Calculated properties

r²SCAN gives PtRhTaTi [I-4m2] an orbital-resolved DOS at EF for Ti 3d (eV⁻¹ per Ti atom) of 1.00, an orbital-resolved DOS at EF for Ta 5d (eV⁻¹ per Ta atom) of 0.67, an orbital-resolved DOS at EF for Rh 4d (eV⁻¹ per Rh atom) of 0.33 and an orbital-resolved DOS at EF for Pt 5d (eV⁻¹ per Pt atom) of 0.22.

r²SCAN gives BaPtZn [P63/mmc] a color coordinate L* of 74, a CIELAB a* of 0.00, a CIELAB yellow-blue coordinate b* of 7 and a CIELAB chroma of 7.